MACE-MPA-0 (machine-learned potential) run on Ti3TaGa2N2 (P3m1), Sn_Ga (next to 6 Ga and 6 Ti), 1-in-8 replacement finished: substitutional energy = 0.38 eV
DFT (PBEsol) run on Ba3CaMg (Cmcm) finished: softest optical mode frequency at q = 0 (negative if unstable) = 21.44 cm-1
MACE-MPA-0 (machine-learned potential) run on Ni2CuAl5(11-20) surface (R3m), 5.6 Å thick film finished: E_surf = 1.21 J/m²
hybrid DFT (HSE06) run on CuAl2-type AgIn2, Hf_In, 1-in-16 replacement finished: density of states within about 0.4 eV of the Fermi energy = 0.365 states/eV per atom
DFT (PBEsol) run on RhPt8Pd2(001) surface (C2/m), 17.8 Å thick film finished: density of states within about 0.2 eV of the Fermi energy = 1.803 states/eV per atom
hybrid DFT (HSE06) run on Zr5N2 (P-1), neutral Zr vacancy (site 1 of 3), 28-atom cell, N-rich (remark: doubtful: it includes the strain energy of another functional's geometry) finished: defect formation enthalpy ΔH_f = 2.51 eV
DFT (PBEsol) run on Cd4HgSeTe4 (Imm2) finished: atomic volume = 33.0 Å^3/atom
HSEsol run on CsK2I3 (I4/mmm) finished: atomic volume = 48.2 Å^3/atom
WC run on InGa3P2As2 (Pmm2), Pb_In (next to 2 As and 2 P), 1-in-4 replacement finished: calculated largest spacing between adjacent energy levels near the Fermi level = 0.261 eV, calculated E_gap (HOMO-LUMO) = 0.000 eV
DFT-LDA run on PuRh3(111) surface (Pm-3m), 9.1 Å thick film finished: work function Φ = 4.35 eV
DFT (PBEsol) run on Ti2TaIr (P4/mmm) finished: formation energy per atom = -0.50 eV/atom
optB86b-vdW+U+SOC run on UO2Cl, sheet finished: VBM depth below vacuum = 7.71 eV
r2SCAN+D3(BJ)-ATM run on K2NaTlI4 (P2/m), V_I⁰ (next to 3 K, 2 Na and 1 Tl), supercell size: 32 atoms, reference: pure elements (remark: doubtful: it includes the strain energy of another functional's geometry) finished: defect formation enthalpy ΔH_f = 3.90 eV
BEEF-vdW run on Pd5SnSe (P4/mmm), Pb_Sn, 1-in-4 replacement (remark: doubtful: it includes the strain energy of another functional's geometry) finished: substitutional energy = 0.86 eV
DFT (PBEsol) run on SrZn2Ge2 (P4/nmm), (100) surface, 6.5 Å film finished: work function Φ = 4.03 eV
DFT (PBEsol) run on Mo6CoPt (P4/mmm), neutral Mo vacancy (next to 8 Mo and 4 Pt), 32-atom cell, from the pure elements finished: defect formation enthalpy ΔH_f = 2.19 eV